Calculated properties

spinel CdRh₂O₄ / r²SCAN / magnetic moment per atom 0.00 μ_B/atom
K2LiAlCl6 (P-3m1) / r²SCAN+rVV10 / magnetic moment per atom 0.00 μ_B/atom
Co₂CuGe (#164) / r²SCAN / magnetic moment per atom 0.77 μ_B/atom
PbTaF₇ (#11) / r²SCAN / magnetic moment per atom 0.00 μ_B/atom